| crystal | space group | system | method | remark | result |
|---|---|---|---|---|---|
| TaNb3C4 | Pmmm | +1.5% uniaxial strain along [001] | MACE-MPA-0 (machine-learned potential) | - | E$_{strain}$ 3.360 meV atom⁻¹; axial stress under uniaxial loading (tensile positive) 6.263 GPa |
| Ta$_2$NbW$_2$C$_5$ | C2/m | [001] axis strained uniaxially by +1.5% | PET-OMAD-S (machine-learned potential) | - | E$_{strain}$ 1.743 meV atom⁻¹; axial stress under uniaxial loading (tensile positive) 3.609 GPa |
| AlInPAs | R3m | biaxially strained by +1.6% in the (11$\bar{2}$0) plane | HSEsol | doubtful: it includes the strain energy of another functional's geometry | E$_{strain}$ 17.64 meV atom⁻¹ |
| SnSi$_3$C$_4$ | Amm2 | [001] axis strained uniaxially by +4.5% | PET-OMat-S (machine-learned potential) | - | E$_{strain}$ 19.67 meV atom⁻¹; axial stress under uniaxial loading (tensile positive) 12.16 GPa |
| gamma-cobalt orthosilicate | - | biaxially strained by +2.4% in the (110) plane, cell otherwise fixed | PET-OMat-S (machine-learned potential) | - | E$_{strain}$ 14.15 meV atom⁻¹; ⟨σ$_∥$⟩ (tension positive) 9.096 GPa |
| 3R-WS2 | R3m | +2% biaxial strain in the (10-10) plane | rev-vdW-DF2 | - | E$_{strain}$ 5.914 meV atom⁻¹; ⟨σ$_∥$⟩ (tension positive) 2.641 GPa |
| GeSi$_5$N$_8$ | Pm | biaxially strained by +2% in the (001) plane, cell otherwise fixed | DFT-r2SCAN | doubtful | E$_{strain}$ 15.04 meV atom⁻¹ |
| SiO2 | C2221 | -4.5% biaxial strain in the (100) plane, other dimensions held | Vashishta (force field) | - | E$_{strain}$ 14.30 meV atom⁻¹; ⟨σ$_∥$⟩ (tension positive) -3.901 GPa |
| Ga$_2$NAs | P$\bar{4}$m2 | shear strain of +3.38% between the [100] and [001] directions | PET-OMAD-S (machine-learned potential) | - | E$_{strain}$ 4.180 meV atom⁻¹; shearing stress 2.342 GPa |
| Hf$_2$SSe$_3$ | P3m1 | [11$\bar{2}$0] axis strained uniaxially by +2.4% | PET-OMat-S+D3(BJ) (machine-learned potential) | - | E$_{strain}$ 4.783 meV atom⁻¹; axial stress under uniaxial loading (tensile positive) 2.631 GPa |
| silver cobalt oxide | R$\bar{3}$m | [0001] axis strained uniaxially by -0.75% | DFT-PBEsol | - | E$_{strain}$ 0.588 meV atom⁻¹; axial stress under uniaxial loading (tensile positive) -2.366 GPa |
| BaCaTi2O6 | P4/mmm | -2.4% biaxial strain in the (110) plane | SevenNet-l3i5+D3(BJ) (machine-learned potential) | - | E$_{strain}$ 16.06 meV atom⁻¹; ⟨σ$_∥$⟩ (tension positive) -9.146 GPa |
| Ga$_5$AlP$_6$ | P3m1 | shear strain of +2.25% between the [0001] and [1$\bar{1}$00] directions | GFN1-xTB (tight binding) | - | E$_{strain}$ 1.151 meV atom⁻¹; shearing stress 0.741 GPa |
| MoWO6 | Amm2 | -0.8% biaxial strain in the (001) plane | DFT-PBE | - | E$_{strain}$ 1.552 meV atom⁻¹; ⟨σ$_∥$⟩ (tension positive) -2.149 GPa |
| Hf2Zr3O10 | I4/mmm | +1% biaxial strain in the (001) plane | MACE-MPA-0 (machine-learned potential) | - | E$_{strain}$ 4.079 meV atom⁻¹; ⟨σ$_∥$⟩ (tension positive) 5.728 GPa |
| BiSbSe$_3$ | - | atomically thin sheet, biaxially strained in plane by +1% | DFT-PBEsol | - | E$_{strain}$ 1.361 meV atom⁻¹; mean in-plane 2D stress (positive = tensile) 0.865 N/m |
| TiTa$_2$NbC$_4$ | Cmmm | biaxially strained by +0.8% in the (001) plane | MACE-MPA-0 (machine-learned potential) | - | E$_{strain}$ 2.898 meV atom⁻¹; ⟨σ$_∥$⟩ (tension positive) 5.214 GPa |
| WMo2N3 | P-6m2 | -2% uniaxial strain along [0001] | SevenNet-l3i5 (machine-learned potential) | - | E$_{strain}$ 5.987 meV atom⁻¹; axial stress under uniaxial loading (tensile positive) -9.198 GPa |
| WSeTe | - | atomically thin sheet, biaxially strained in plane by +2% | Stillinger-Weber (force field) | - | E$_{strain}$ 10.23 meV atom⁻¹; mean in-plane 2D stress (positive = tensile) 2.336 N/m |
| Fe$_3$NiB$_4$ | Pm | biaxially strained by +0.8% in the (010) plane | PET-OMat-S (machine-learned potential) | - | E$_{strain}$ 1.253 meV atom⁻¹; ⟨σ$_∥$⟩ (tension positive) 3.193 GPa |
| WMoSe$_4$ | - | atomically thin sheet, biaxially strained in plane by +3% | Stillinger-Weber (force field) | - | E$_{strain}$ 24.08 meV atom⁻¹; mean in-plane 2D stress (positive = tensile) 3.842 N/m |
| GeSi$_3$ | P$\bar{4}$m2 | biaxially strained by +3.6% in the (100) plane | DFT-PBEsol | - | E$_{strain}$ 31.04 meV atom⁻¹; ⟨σ$_∥$⟩ (tension positive) 6.406 GPa |
| ScSbSe$_2$Te | - | atomically thin sheet, biaxially strained in plane by +0.5% | MACE-MPA-0 (machine-learned potential) | - | E$_{strain}$ 0.383 meV atom⁻¹; mean in-plane 2D stress (positive = tensile) 0.424 N/m |
| gallium arsenide | - | [001] axis strained uniaxially by -1% | DFT-PBE | - | E$_{strain}$ 0.544 meV atom⁻¹; axial stress under uniaxial loading (tensile positive) -0.726 GPa |
| BiSb3Se6 | R3m | +2.25% shear strain between [1-100] and [0001] | PET-OMat-S+D3(BJ) (machine-learned potential) | - | E$_{strain}$ 1.002 meV atom⁻¹; shearing stress 0.565 GPa |
| SnSiO$_4$ | C2 | [010] axis strained uniaxially by -1.5% | DFT-PBEsol | - | E$_{strain}$ 0.506 meV atom⁻¹; axial stress under uniaxial loading (tensile positive) -0.442 GPa |
| Si$_3$C$_5$ | - | atomically thin sheet, biaxially strained in plane by +0.8% | Tersoff (force field) | - | E$_{strain}$ 2.767 meV atom⁻¹; mean in-plane 2D stress (positive = tensile) 2.800 N/m |
| ScInN$_2$ | R$\bar{3}$m | biaxially strained by -0.8% in the (0001) plane | PW91 | - | E$_{strain}$ 2.050 meV atom⁻¹; ⟨σ$_∥$⟩ (tension positive) -3.387 GPa |
| alpha-magnesium antimonide | - | biaxially strained by -0.75% in the (0001) plane | MACE-MPA-0+D3(BJ) (machine-learned potential) | - | E$_{strain}$ 0.789 meV atom⁻¹; ⟨σ$_∥$⟩ (tension positive) -0.674 GPa |
| indium phosphide | - | [110] axis strained uniaxially by +1.5% | GFN1-xTB (tight binding) | - | E$_{strain}$ 1.325 meV atom⁻¹; axial stress under uniaxial loading (tensile positive) 1.070 GPa |
| RuNi$_2$AgAl$_4$ | R$\bar{3}$m | biaxially strained by +3.6% in the (0001) plane, cell otherwise fixed | PET-OMat-S (machine-learned potential) | - | E$_{strain}$ 35.80 meV atom⁻¹; ⟨σ$_∥$⟩ (tension positive) 10.79 GPa |
| Sc5InN6 | P2/m | +0.8% biaxial strain in the (001) plane | MACE-MPA-0 (machine-learned potential) | - | E$_{strain}$ 2.090 meV atom⁻¹; ⟨σ$_∥$⟩ (tension positive) 3.529 GPa |